Simulation summary

| Formula | Space group | Case | Functional | Lowest optical phonon frequency at Γ (imaginary shown as negative) [cm⁻¹] |
|---|---|---|---|---|
| Cu₃Ni₃Sn₂ | Fmmm, No. 69 | (100) in-plane biaxial strain of +1.5% | PBEsol | 46.58 |
| Br₆Pb₂V | C2/m, No. 12 | - | LDA | 38.63 |
| AgCoNi | I4mm, No. 107 | - | PBEsol | 122.5 |
| Mg2ZrN2 | P-3m1 | -3% uniaxial strain along [0001] | PET-OMat-S (machine-learned potential) | 172.1 |